GaMn₃Zr₂ [R3̄m, No. 166]; r2SCAN; largest site-resolved magnetic moment: 3.46 μ_B; μ0M: 0.00 T; magnitude of the spin polarization at the Fermi level: 0.00 %; FM stabilisation energy against the most favourable competing order: -55 meV per magnetic atom
CoGeS4 [P1]; r2SCAN+rVV10 (remark: the magnetic order is undecided); total magnetic moment per atom: 0.03 μB/atom
Ni₄Pd [Cm, No. 8]; r2SCAN+rVV10; bulk modulus K: 215 GPa
Al₃Ca₂Mn [P6₃/mmc, No. 194], (202̄1) surface; r2SCAN; WF: 3.28 eV
Cl₅Cs₂ISb [P4/mmm, No. 123]; HSEsol; volume: 34.2 Å3/atom
MoSe₆V₂ [P6₃/mmc, No. 194]; vdW-DF-cx (remark: the magnetic order is undecided); total magnetic moment per atom: 0.19 μB/atom
N₃SbTi₃ [P4/mmm, No. 123], treated as non-magnetic; r2SCAN; enthalpy of formation: -1.54 eV/atom
orthorhombic SrPbO3 [Pnma]; an optimally tuned hybrid (PBE-based); tuned short-range Fock exchange fraction α: 18.5 %; spread Ω of the Wannier function used in the optimal tuning: 1.20 Å²
Pt2IrO6 [Pnnm]; r2SCAN; theoretical density: 11.68 g/cm³; E_coh: 4.66 eV/atom; total DOS at the Fermi energy: 0.135 per eV per atom
CoMgNiO₄ [Imma, No. 74]; r2SCAN+U; enthalpy of formation: -1.65 eV/atom
O₆V₅ [C2/m, No. 12], (101̄) surface; r2SCAN; WF: 2.51 eV
S₃ScSi [R3̄, No. 148]; r2SCAN+rVV10; theoretical density: 2.65 g/cm³; E_coh: 5.06 eV/atom
B₁₂BaO₃₆Sr₅Zr₆ [C2, No. 5]; r2SCAN; enthalpy of formation: -3.17 eV/atom
GeLi₈Mn₃O₉ [Cm, No. 8]; r2SCAN+U; calculated bandgap energy: 1.52 eV
C12H8N4S2 [P21/c]; G0W0@r2SCAN; calculated direct–fundamental quasiparticle gap difference (G₀W₀, electron–hole interaction neglected): 0.19 eV
AsBiCd [I2₁2₁2₁, No. 24]; r2SCAN+rVV10; total magnetic moment per atom: 0.00 μB/atom
NaBiHg4Se3 [P-43m]; r2SCAN+rVV10; enthalpy of formation: -0.18 eV/atom
Ga2C [C2]; r2SCAN; volume: 16.4 Å3/atom
BiGaO₃ [Pnma, No. 62], (010) surface, another termination; r2SCAN (remark: may be polar); E_surf: 1.10 J/m2
zirconium dioxide (ZrO₂) [I4/m, No. 87], (100) surface; r2SCAN; E_surf: 0.80 J/m2 [measured: ZrO2 (amorphous): mean surface energy = 0.7 J/m² (surface enthalpy, derived from experimental data)]
Ru2VO6 [Pnnm]; r2SCAN+U; total magnetic moment per atom: 0.00 μB/atom
HfTaFe4Sn2 [P4/mmm]; r2SCAN; theoretical density: 11.26 g/cm³; decomposition energy (negative if stable): 68 meV atom⁻¹; E_coh: 5.00 eV/atom; total DOS at the Fermi energy: 0.52 per eV per atom
ZnPd2SiO5 [P2/c]; r2SCAN; total magnetic moment per atom: 0.00 μB/atom
Mn₂Te₅V [P1̄, No. 2]; r2SCAN+rVV10; theoretical density: 6.43 g/cm³; decomposition energy (negative if stable): 19 meV atom⁻¹; E_coh: 3.53 eV/atom; total DOS at the Fermi energy: 0.34 per eV per atom
Ca2MnCuZn2Si2 [Pmmn]; r2SCAN; largest site-resolved magnetic moment: 3.57 μ_B; μ0M: 0.00 T; magnitude of the spin polarization at the Fermi level: 0.00 %; FM stabilisation energy against the most favourable competing order: -209 meV per magnetic atom
B₃CrFe₃ [Pnma, No. 62], double counting: fixed, bands: pbesol, kelvin: 600; PBEsol+DMFT at 600 K with a fixed double counting; relative DMFT spectral weight of the magnetic ions at the poorer gap edge (taken as 0 for no gap or a gap set by a wide band): 0.00 %
ZrGe [Cmcm]; r2SCAN; enthalpy of formation: -0.86 eV/atom
RbInO2 [I-42d], (100) surface; r2SCAN+rVV10; E_surf: 1.06 J/m2
CoFO₄S [P1̄, No. 2]; r2SCAN+U+rVV10; total magnetic moment per atom: 0.00 μB/atom
Cu₂O₄Si [P4₂/nnm, No. 134]; r2SCAN+U; volume: 11.1 Å3/atom
BaS₄Y₂ [P4̄m2, No. 115]; r2SCAN+rVV10; calculated bandgap energy: 0.74 eV
Ag₂CuO₂ [Immm, No. 71]; r2SCAN+U; volume: 12.9 Å3/atom